Simulation summary

According to DFT (r2SCAN), a Zn atom (bonded to 4 O; to 5 O without the defect; 2.44 Å from the defect) at an O vacancy holding two H (charge +2; as one H on metal and a hydroxyl; the missing O was bonded to 3 In and 1 Zn; nearest metals In at 2.0 Å, In at 2.3 Å, In at 2.4 Å, Zn at 2.4 Å and Zn at 3.0 Å) in amorphous InGaZnO4 (remark: not checked against measurements; a learned potential made the glass; without the cell's charged background, about 0.2 eV higher per unit of positive charge; with the core hole its sign may differ) has an initial-state Zn 1s binding-energy shift (relative to its element's mean in the defect-free film) of 0.54 eV and an initial-state Zn 1s binding-energy shift (relative to the same atom without the defect) of 0.52 eV.